First-principles data

Q: What does SOGGA give for the (001) NbNi4P2 surface (P4_2/mnm, #136) (8.8 Å film)?
A: The D(E) averaged from about 0.2 eV below to about 0.2 eV above E_F is 0.790 states/eV per atom.

Q: What does r2SCAN give for Sb replacing Si (Sb(Si)) in EuPt2Si2 (C2/m, #12) (1 in 12)?
A: The D(E) averaged from about 0.4 eV below to about 0.4 eV above E_F is 1.176 states/eV per atom, the spin polarization near E_F is -0.20 % and the highest spin moment of any atom is 6.775 μB.

Task: estimate the MACE-MPA-0 (machine-learned potential) result for Sc6Sn2O (P-3m1, #164).
Answer: formation energy per atom -1.09 eV atom⁻¹

Q: What does PBEsol+SOC give for the (010) MgPb3S3Se surface (Cm, #8) (10.2 Å film) (remark: doubtful: it includes the strain energy of another functional's geometry)?
A: The surface energy per unit area is 0.49 J m⁻².